Calculated properties

Compound & Symmetry & Case & Method & Remark & Result \\
\hline
AuAg$_4$ & - & slab model of the (001) surface, t$_{film}$ ≈ 10 Å, surface ∥ parent {100}_cubic, outermost Ag → Cu & DFT (PBEsol) & - & nearest-neighbor distance averaged over all atoms 2.667 Å; thickness t measured between outermost atomic centres 7.513 Å; distance from a substituted site to the nearest host atom in the film 2.620 Å \\
(001)-oriented monoclinic La$_4$Pd$_2$Ag$_5$ surface & P2/m, #10 & 8.9 Å thick film & r2SCAN meta-GGA & - & nearest-neighbor distance averaged over all atoms 2.858 Å; separation of the film's two opposite outermost atomic planes 7.584 Å; minimum nearest-neighbour distance 2.748 Å \\
(100)-oriented tetragonal BPSe$_4$ surface & I$\bar{4}$, #82 & 5.6 Å thick film & r2SCAN meta-GGA & - & nearest-neighbor distance averaged over all atoms 2.085 Å; separation of the film's two opposite outermost atomic planes 4.757 Å; minimum nearest-neighbour distance 2.000 Å \\
(010)-oriented orthorhombic NaCdAs surface & Pnma, #62 & 8.9 Å thick film & r2SCAN meta-GGA & - & nearest-neighbor distance averaged over all atoms 2.759 Å; separation of the film's two opposite outermost atomic planes 6.918 Å; minimum nearest-neighbour distance 2.609 Å \\
(110)-oriented orthorhombic Sc$_2$HfPd$_3$Ge$_3$ surface & Amm2, #38 & 5.5 Å thick film & r2SCAN meta-GGA & - & nearest-neighbor distance averaged over all atoms 2.568 Å; separation of the film's two opposite outermost atomic planes 4.916 Å; minimum nearest-neighbour distance 2.427 Å \\
(001)-oriented orthorhombic V$_{11}$Pt surface & Immm, #71 & 12.4 Å thick film & r2SCAN meta-GGA & - & nearest-neighbor distance averaged over all atoms 2.495 Å; separation of the film's two opposite outermost atomic planes 10.38 Å; minimum nearest-neighbour distance 2.421 Å \\
ZrMnPt2 & I4/mmm & (100) surface, 6.0 Å film & r2SCAN meta-GGA & - & nearest-neighbor distance averaged over all atoms 2.765 Å; separation of the film's two opposite outermost atomic planes 4.641 Å; minimum nearest-neighbour distance 2.687 Å \\
VFe$_2$Pt$_2$ & - & slab model of the (001) surface, approximately 8 Å in thickness, {110}-oriented in the parent tetragonal frame, iridium in place of the outermost platinum & DFT (PBEsol) & doubtful & nearest-neighbor distance averaged over all atoms 2.493 Å; thickness t measured between outermost atomic centres 7.073 Å; distance from a substituted site to the nearest host atom in the film 2.446 Å \\
(001)-oriented tetragonal Fe$_2$Al$_3$ surface & I4/mmm, #139 & 7.1 Å thick film & DFT (PBEsol) & - & nearest-neighbor distance averaged over all atoms 2.408 Å; separation of the film's two opposite outermost atomic planes 5.305 Å; minimum nearest-neighbour distance 2.378 Å \\
HfZr3S8 & P2/m & sheet, 1 layer & r²SCAN+D3(BJ) & - & nearest-neighbor distance averaged over all atoms 2.556 Å; thickness t measured between outermost atomic centres 2.893 Å; a-axis length 3.674 Å; lattice constant b 12.70 Å \\
(100)-oriented tetragonal WRhPt surface & I4mm, #107 & 11.0 Å thick film & r2SCAN meta-GGA & - & nearest-neighbor distance averaged over all atoms 2.622 Å; separation of the film's two opposite outermost atomic planes 9.497 Å; minimum nearest-neighbour distance 2.527 Å \\
(10$\bar{1}$0)-oriented hexagonal Na$_3$Ba$_3$PBi$_2$ surface & P$\bar{6}$2m, #189 & 21.7 Å thick film & HSE06 hybrid DFT & - & nearest-neighbor distance averaged over all atoms 3.245 Å; separation of the film's two opposite outermost atomic planes 20.27 Å; minimum nearest-neighbour distance 3.115 Å \\
Ta$_6$Al$_7$ & - & slab model of the (10$\bar{1}$1) surface, thickness ≈ 13 Å, Ga substituted for the outermost Al & DFT (PBEsol) & - & nearest-neighbor distance averaged over all atoms 2.628 Å; thickness t measured between outermost atomic centres 12.72 Å; distance from a substituted site to the nearest host atom in the film 2.686 Å \\
WRu6Al5 & Cmmm & (010) surface, 12.7 Å film & r2SCAN meta-GGA & - & nearest-neighbor distance averaged over all atoms 2.569 Å; separation of the film's two opposite outermost atomic planes 10.61 Å; minimum nearest-neighbour distance 2.541 Å \\
orthorhombic CoGe (cobalt monogermanide) & Pnma, #62 & (100) surface plane, 8.0 Å thick film & r2SCAN meta-GGA & - & nearest-neighbor distance averaged over all atoms 2.402 Å; separation of the film's two opposite outermost atomic planes 7.563 Å; minimum nearest-neighbour distance 2.355 Å \\
AuBi & - & slab model of the (001) surface, thickness ≈ 12 Å, Pd substituted for the outermost Au & DFT (PBEsol) & - & nearest-neighbor distance averaged over all atoms 2.771 Å; thickness t measured between outermost atomic centres 8.858 Å; distance from a substituted site to the nearest host atom in the film 2.759 Å \\
TiNb3Ga2 & Cmmm & (100) surface, 10.7 Å film & DFT (PBEsol) & - & nearest-neighbor distance averaged over all atoms 2.711 Å; separation of the film's two opposite outermost atomic planes 9.027 Å; minimum nearest-neighbour distance 2.619 Å \\
Hf2ZrN & Pnna & (110) surface, 9.4 Å film & r2SCAN meta-GGA & - & nearest-neighbor distance averaged over all atoms 2.190 Å; separation of the film's two opposite outermost atomic planes 7.962 Å; minimum nearest-neighbour distance 2.059 Å \\
YRh4Ge2 & P42/mnm & (001) surface, 7.7 Å film & r2SCAN meta-GGA & - & nearest-neighbor distance averaged over all atoms 2.508 Å; separation of the film's two opposite outermost atomic planes 6.045 Å; minimum nearest-neighbour distance 2.425 Å \\
Ca3WN3 & P63/m & (0001) surface, 10.0 Å film & DFT (PBEsol) & - & nearest-neighbor distance averaged over all atoms 2.070 Å; separation of the film's two opposite outermost atomic planes 7.686 Å; minimum nearest-neighbour distance 1.855 Å \\
(110)-oriented tetragonal BaAu$_2$Si surface & I4$_1$/amd, #141 & 5.6 Å thick film & r2SCAN meta-GGA & - & nearest-neighbor distance averaged over all atoms 2.603 Å; separation of the film's two opposite outermost atomic planes 5.188 Å; minimum nearest-neighbour distance 2.375 Å \\
Pb3Sn2S2Se3 & R3m & (11-20) surface, 6.3 Å film & HSE06 hybrid DFT & - & nearest-neighbor distance averaged over all atoms 2.655 Å; separation of the film's two opposite outermost atomic planes 4.140 Å; minimum nearest-neighbour distance 2.394 Å \\
CsK2OsO4 & I-4m2 & (100) surface, 16.0 Å film & r2SCAN meta-GGA & - & nearest-neighbor distance averaged over all atoms 2.191 Å; separation of the film's two opposite outermost atomic planes 14.67 Å; minimum nearest-neighbour distance 1.794 Å \\
(010)-oriented monoclinic BaPdIn surface & C2/m, #12 & 7.1 Å thick film & r2SCAN meta-GGA & - & nearest-neighbor distance averaged over all atoms 2.815 Å; separation of the film's two opposite outermost atomic planes 5.026 Å; minimum nearest-neighbour distance 2.642 Å \\